DFT results

Cu2AgAsTe4 in I-42m; hybrid DFT (HSE06) (remark: doubtful); calculated lowest direct band-gap energy E_dir 0.290 eV
InCuIrZr in F-43m; optB88-vdW; lowest zone-centre optic mode frequency (negative when imaginary) 95.64 1/cm
SrCa3Rh6Mg2 in R3m; PBEsol+DMFT; calculated band gap 0.00 eV
LiMgBO3 (lithium magnesium borate) in P-1; MACE-MPA-0+D3(BJ) (machine-learned potential); cell volume per atom 9.6 A^3/atom
cubic antiperovskite SnSr3O; PBEsol+D3 (remark: without LO-TO splitting); highest optical phonon frequency at Γ 272 1/cm
Mg2In2O5 in R3m; MACE-MPA-0 (machine-learned potential); Voigt–Reuss–Hill shear modulus 42.98 GPa; Young's modulus E in the Hill approximation 115.4 GPa; elastic stiffness coefficient c11 191.1 GPa; elastic stiffness coefficient c12 130.2 GPa; elastic stiffness coefficient c13 69.67 GPa; elastic stiffness coefficient c33 186.3 GPa
ZnPdSrBa in R3m, same cell size and shape as BaSrPdAl; hybrid DFT (HSE06); mean density of states in a window of roughly ±0.2 eV centred on EF 0.511 states/eV per atom
BAl4As4Sb in I-4m2; DFT-PBEsol; cell volume per atom 22.0 A^3/atom